DFT results

Within LAK on r²SCAN geometries, a Zn atom (bonded to 4 O; 3.87 Å from the defect) at interstitial H (charge -1; as a hydroxyl; nearest metals Zn at 2.4 Å, Zn at 2.4 Å, Zn at 2.4 Å, Zn at 2.6 Å and Zn at 2.7 Å) in amorphous In-Zn-O with In:Zn = 1:5 (remark: such values missed their lab check; a learned potential made the glass; metals trap two of the electrons, and in HSE06 such forms are almost never as stable as charge +1; includes a lasting rearrangement of the glass) is found to have a C_Q (e²qQ/h) of ⁶⁷Zn of 21.2 MHz.